{"compound": "amorphous HfO2 with 6.7 OH per nm²", "system": "reaction O-[C3H9Si]* + GaCl3 → O-GaCl2* + [C3H9Si]Cl at a full inhibitor layer of (dimethylamino)trimethylsilane (bound by SiMe3(NMe2) + H* → SiC3H9* + C2H7N; 2.5 per nm²), 1.19 nm² cell", "method": "rev-vdW-DF2//r2SCAN+rVV10", "remark": "not checked against measurements; one patch of a glass that a learned potential made", "ΔETS (vs. separated reactants) [eV]": 0.24, "ΔE‡ (from the adsorbed state) [eV]": 1.79, "reaction energy from the separated reactants to the adsorbed products [eV]": -1.19, "ΔE_rxn (separated reactants → separated products) [eV]": -0.88}